Computed values

Crystal  System  Theory  Remark  Result
aqueous cleavage of the Ti-N bond of Ti(OOH)(OH)2-NHTi(OH)3 (a cluster model of titanium nitride in peroxide) by OH⁻  3 further explicit waters, etchant at 1 mol/L, hydrolysis  ωB97M-V/SMD//B3LYP-D4  this method missed its lab check; includes the metal's uptake of water; the metal may hold too few waters; forms with a further bridge, which can be much lower, were left out  electronic energy ΔE of the prereaction complex referenced to the free reactants -153.7 kJ mol⁻¹
aqueous In-N scission with F⁻ as the etching species (InF₂(H₂O)-NHIn(OH)₂(H₂O) cluster for InN)  3 further explicit waters, etchant at 1 mol/L, a path on which the metal first binds the new group  ωB97M-V/SMD//B3LYP-D4  this method missed its lab check; includes the metal's uptake of water; the metal may hold too few waters; forms with a further bridge, which can be much lower, were left out  electronic energy ΔE of the prereaction complex referenced to the free reactants -137.2 kJ mol⁻¹; relative electronic energy of TS1 (In–F bond forming, separated reactants = 0) -107.2 kJ mol⁻¹; electronic energy of the intermediate (bond intact, new non-water ligand on the metal) relative to separated reactants -138.1 kJ mol⁻¹; electronic energy change from the isolated reactants to transition state 2 (In-N bond dissociation) -62.0 kJ mol⁻¹; electronic energy of the product complex relative to the isolated reactants -137.4 kJ mol⁻¹